[DFT (r2SCAN)] La2Pt4InGe3 (space group P-4m2): imaginary dielectric function ε_2 (interband only) at 0.5 eV = 77, imaginary dielectric function ε_2 (interband only) at 0.75 eV = 46, imaginary dielectric function ε_2 (interband only) at 1 eV = 27, imaginary dielectric function ε_2 (interband only) at 1.25 eV = 17, imaginary dielectric function ε_2 (interband only) at 1.5 eV = 16, imaginary dielectric function ε_2 (interband only) at 2 eV = 11